DFT results

A surface Zr atom (bonded to 6 O, and to Br of the adsorbate; 1.3 Å below the adsorbate-free surface's top heavy atom) beside reacted HBr (split into Br (on Zr) and H (on O)) on clean monoclinic ZrO2(-111) slab (adsorbed at a surface density of 0.75 × 10¹⁴ per cm²) was studied in PBEsol ΔSCF on r2SCAN+rVV10 geometries (remark: its lab check passed, but had no case like this; other products may be lower; less sure for a transition metal in a compound), where its Zr 3d5/2 relative binding energy (substrate line set to zero) equals 0.01 eV.